Sc<sub>6</sub>Pd<sub>5</sub>Ge (#10) | DFT-r2SCAN | width of the hyperbolic region 0.00 eV | mean interband ε″ (800–2500 nm) 29
BaCaGa (#12) | DFT-r2SCAN | width of the hyperbolic region 0.00 eV | mean interband ε″ (800–2500 nm) 27
ZrPtZn (#62) | DFT-r2SCAN | width of the hyperbolic region 0.00 eV | mean interband ε″ (800–2500 nm) 48
LuPa<sub>2</sub>O<sub>6</sub> (#71) | DFT-r2SCAN | width of the hyperbolic region 0.36 eV | mean interband ε″ (800–2500 nm) 3.0
Ca<sub>2</sub>MgIn (#63) | DFT-r2SCAN | width of the hyperbolic region 0.00 eV | mean interband ε″ (800–2500 nm) 43
CaMgPd (#189) | DFT-r2SCAN | width of the hyperbolic region 0.00 eV | mean interband ε″ (800–2500 nm) 44
Sc<sub>2</sub>Ni<sub>4</sub>Zn<sub>3</sub> (#64) | DFT-r2SCAN | width of the hyperbolic region 0.00 eV | mean interband ε″ (800–2500 nm) 54
ScMo<sub>3</sub>B<sub>4</sub> (#38) | DFT-r2SCAN | width of the hyperbolic region 0.00 eV | mean interband ε″ (800–2500 nm) 44
Sr<sub>2</sub>Pt<sub>4</sub>GeSb<sub>3</sub> (#115) | DFT-r2SCAN | width of the hyperbolic region 0.00 eV | mean interband ε″ (800–2500 nm) 29
Ti<sub>2</sub>Ta<sub>2</sub>Zn (#69) | DFT-r2SCAN | width of the hyperbolic region 0.00 eV | mean interband ε″ (800–2500 nm) 48
BaNi<sub>9</sub>As<sub>5</sub> (#194) | DFT-r2SCAN | width of the hyperbolic region 0.00 eV | mean interband ε″ (800–2500 nm) 28
Ag<sub>2</sub>Al<sub>5</sub> (#166) | DFT-r2SCAN | width of the hyperbolic region 0.00 eV | mean interband ε″ (800–2500 nm) 82
Y<sub>3</sub>Mg<sub>4</sub>Ag (#123) | DFT-r2SCAN | width of the hyperbolic region 0.00 eV | mean interband ε″ (800–2500 nm) 38
Y<sub>2</sub>ZrRh<sub>2</sub> (#71) | DFT-r2SCAN | width of the hyperbolic region 0.00 eV | mean interband ε″ (800–2500 nm) 45
Sc2IrGa5 (I4/mmm) | DFT-r2SCAN | width of the hyperbolic region 0.00 eV | mean interband ε″ (800–2500 nm) 38
Y<sub>3</sub>P<sub>2</sub>S (#71) | DFT-r2SCAN | width of the hyperbolic region 0.00 eV | mean interband ε″ (800–2500 nm) 0.72
EuRh<sub>2</sub>P<sub>2</sub> (#139) | DFT-r2SCAN | width of the hyperbolic region 0.00 eV | mean interband ε″ (800–2500 nm) 37
Ti<sub>4</sub>Ta<sub>2</sub>Nb<sub>2</sub>W (#2) | DFT-r2SCAN | width of the hyperbolic region 0.00 eV | mean interband ε″ (800–2500 nm) 57
Mg<sub>3</sub>Ni<sub>2</sub>Sn<sub>3</sub> (#63) | DFT-r2SCAN | width of the hyperbolic region 0.00 eV | mean interband ε″ (800–2500 nm) 31
Y<sub>4</sub>RhIr<sub>2</sub> (#166) | DFT-r2SCAN | width of the hyperbolic region 0.00 eV | mean interband ε″ (800–2500 nm) 31
Sr<sub>2</sub>Ni<sub>4</sub>ZnAs<sub>3</sub> (#115) | DFT-r2SCAN | width of the hyperbolic region 0.00 eV | mean interband ε″ (800–2500 nm) 23
Cu<sub>5</sub>Zn<sub>4</sub> (#139) | DFT-r2SCAN | width of the hyperbolic region 0.00 eV | mean interband ε″ (800–2500 nm) 4.9
Mg<sub>2</sub>Ir<sub>2</sub>Ga (#71) | DFT-r2SCAN | width of the hyperbolic region 0.00 eV | mean interband ε″ (800–2500 nm) 23
Ba<sub>2</sub>Mg<sub>6</sub>ZnAl (#166) | DFT-r2SCAN | width of the hyperbolic region 0.00 eV | mean interband ε″ (800–2500 nm) 43